{"compound": "wurtzite Ga0.75Sc0.25N containing 33.3 at.% aluminum relative to total cations", "system": "stress-free, one quasi-random Ga20Al16Sc12N48 cell", "method": "r²SCAN+rVV10", "mean Z*_⊥(N), perpendicular to c [e]": -2.74, "average Born effective charge of N along the c axis [e]": -2.89}
{"compound": "magnesium- and tantalum-codoped wurtzite AlN, with 25% and 12.5% of cation sites occupied, respectively", "system": "(0001) film at 0% biaxial strain, one quasi-random Al30Mg12Ta6N48 cell", "method": "r²SCAN+rVV10", "mean Z*_⊥(N), perpendicular to c [e]": -2.57, "average Born effective charge of N along the c axis [e]": -2.77}
{"compound": "magnesium- and zirconium-codoped wurtzite GaN, with 16.7% and 16.7% of cation sites occupied, respectively", "system": "(0001) film at +2% biaxial strain, one quasi-random Ga32Mg8Zr8N48 cell", "method": "r²SCAN+rVV10", "mean Z*_⊥(N), perpendicular to c [e]": -2.77, "average Born effective charge of N along the c axis [e]": -2.97}
{"compound": "beryllium- and zirconium-codoped wurtzite AlN, with 16.7% and 16.7% of cation sites occupied, respectively", "system": "stress-free, one quasi-random Al32Be8Zr8N48 cell", "method": "r²SCAN+rVV10", "mean Z*_⊥(N), perpendicular to c [e]": -2.70, "average Born effective charge of N along the c axis [e]": -2.90}